DFT results

compound	space group	case	method	remark	substitution energy [eV]
TaTe4 (tantalum tetratelluride)	C2/c, #15	Sc at the Ta position (ScTa), 1 in 6	MACE-MPA-0 (machine-learned potential)	-	-1.47
La3Pt4	R-3, #148	Lu at the La position (LuLa), 1 in 12	PBEsol	-	-0.10
cubic strontium titanate	Pm-3m, #221	Ba at the Sr position (BaSr), 1 in 8	r2SCAN	-	0.29
MgZrRhIn	F-43m	Hf substituting for Zr, 1 in 16	PET-MAD-S 1.6 (machine-learned potential)	-	0.26
Heusler TaCo2Al	-	Ga at the Co position (GaCo), 1 in 16	SevenNet-l3i5 (machine-learned potential)	-	1.14
O1-nickel dioxide	-	P at the Ni position (PNi), 1 in 9	rVV10	-	-3.39
Zr2TaSe6	P-1, #2	Sb at the Se position (SbSe) (next to 2 Ta and 1 Zr), 1 in 24	PET-OMat-S (machine-learned potential)	doubtful: it includes the strain energy of another functional's geometry	1.75
Bi4STe5	P1, #1	As at the Te position (AsTe) (site 5 of 5), 1 in 15	r²SCAN+D3(BJ)-ATM	-	1.18